Simulation summary

otherwise H-covered Si(001)-2×1 with rebonded SB steps, reaction GeH4(g) → GeH3* + H* (dissociative adsorption) at two neighbouring rebonded atoms at a step's foot (bare Si and bare Si), 4.73 nm² cell by r2SCAN+rVV10 (remark: other bonds change too; the product isn't quite the equation's) => zero-point energy correction to the reaction energy from the separated reactants to the product 0.00 eV
otherwise clean silicon (001)-(2×1) surface, reaction SiH2Cl* → SiH2* + Cl* (decomposition of an adsorbed fragment; the group's Cl moves to a surface Si atom that is three or more bonds from its site, and its Si atom bonds to a surface Si atom that is two bonds from its site) at the two atoms of one dimer (Si-SiH2Cl and Ge-Cl), slab model with a 2.36 nm² lateral cell by r2SCAN+rVV10 (remark: a state with two lone dangling bonds may have a lower, spin-polarized form) => ZPE correction to the reaction energy 0.00 eV